First-principles data

Task: estimate the r2SCAN+rVV10 result for HgCdS₂ (mercury cadmium sulfide) [Pna2₁] (at 300 K).
Answer: median phonon mean free path for heat conduction 6.0 nm, median group speed of heat-conducting phonon modes 1.4 km/s and median phonon scattering time for heat-carrying modes 4.6 ps

Q: What does r²SCAN give for Cu3Nb2O8 [P-1] (at 600 K)?
A: The median phonon mean free path for heat conduction is 4.6 nm, the median group speed of heat-conducting phonon modes is 2.6 km/s and the median phonon scattering time for heat-carrying modes is 1.7 ps.